According to HSE, BaPt2As (I-42d) has an electronic DOS in a window of about ±0.2 eV centered on the Fermi energy of 0.170 states/eV per atom.

At the r²SCAN level, CsI2 (C2/m) shows a K0 of 8 GPa.

At the r²SCAN+SOC level, the (110) surface of IrRh2Al3 (P4/mmm) (8.4 Å film) shows a work function Φ of 4.98 eV.

According to r²SCAN, Eu2Zn3In (Cm) has an electronic DOS in a window of about ±0.4 eV centered on the Fermi energy of 1.933 states/eV per atom, a degree of spin polarisation around EF of 72.59 %, a maximum site-projected spin moment of 6.913 Bohr magnetons and a ΔH_mix relative to EuIn2 (Imma) and EuZn2 (Imma) of 2.207 meV per atom.